Simulation summary

When triclinic La₂N₃H₃ (space group P1̄) is calculated with DFT-r2SCAN, the net magnetization is 0.00 μB per atom.

When Y5Si4 (space group P21/c) is calculated with DFT-r2SCAN, the net magnetization is 0.05 μB per atom.

When AgScZr2Te6 (space group P-31m) is calculated with DFT-r2SCAN, the net magnetization is 0.00 μB per atom.

When trigonal Li₂Nb₇O₁₁ (space group P3̄m1) is calculated with DFT-r2SCAN, the net magnetization is 0.00 μB per atom.

When cubic Sr₆ZrO₈ (space group Fm3̄m) is calculated with PBE0, the net magnetization is 0.00 μB per atom.

We ran DFT-r2SCAN on MgCoCrO4 (space group Imma) and found that its net magnetization is 0.00 μB per atom.

We ran DFT-r2SCAN on rhombohedral KNaIn₂S₄ (space group R3̄m) and found that its net magnetization is 0.00 μB per atom.

When tetragonal TiTa₃Ni₁₂ (space group P4/mmm) is calculated with DFT-r2SCAN, the net magnetization is 0.00 μB per atom.